DFT (r2SCAN) predicts that a Ga atom (neighbours O at 1.81, 1.82, 1.86 and 1.87 Å; nearest metal Zn at 2.91 Å) in amorphous gallium zinc oxide with an atomic Ga:Zn ratio of 1:5 (pristine, quenched model 6) (remark: not checked against measurements; a learned potential made the glass) has an initial-state Ga 1s core-level binding energy shift relative to the Ga average in the defect-free film of -0.15 eV.
LDA on rescaled PBEsol geometries predicts that the (10-12) facet of cobalt metal (Co) in P6_3/mmc, No. 194 (vicinal, unreconstructed, terrace plane: (10-11), terrace termination: short d_12, edge termination: 2nd lowest PBEsol energy, min. CN: 7 (Co)) (remark: not checked against measurements) has a surface energy γ of 3.30 J/m2. Experiment gives Co (Fm-3m) a mean surface energy of 1.95 J/m² (solid-vapour, near melting point).
PBEsol ΔSCF on r2SCAN geometries predicts that a zinc dopant on a gallium site adjacent to a sulfur dopant on an arsenic site in CuAu-I ordered In0.5Ga0.5As in P-4m2, No. 115 (In and Ga in alternate (001) planes (the real alloy is mostly random), charge 0, atom: As with 1 Ga at 2.46 Å, 1 Zn at 2.46 Å and 2 In at 2.60 Å, 2.5 Å from the defect) (remark: such values missed their lab check; one k-point can split like atoms by about 0.3 eV) has an E_B(As 3d) − E_B(As 3d, perfect crystal) of -0.22 eV.
hybrid DFT (HSE06) predicts that interstitial beryllium (Be_i) diffusion in C-type yttrium sesquioxide (path: the lowest for long-range travel, charge +2) (remark: a rival form or path lies close; not checked against measurements) has an activation volume for migration (positive when the barrier increases with pressure) of -5.1 Å³, a strain derivative of the migration barrier for biaxial strain in the (001) plane (tensile positive), minimum over orientations of -46 meV/%, a highest slope of migration energy vs. tensile biaxial strain in the (001) plane among hop orientations of 113 meV/%, a min. dE_m/dε over orientations (uniaxial stress ∥ [110], tensile ε > 0) of -28 meV/% and a (∂E_m/∂ε)_max over orientations, uniaxial stress along [110], tension positive of 110 meV/%.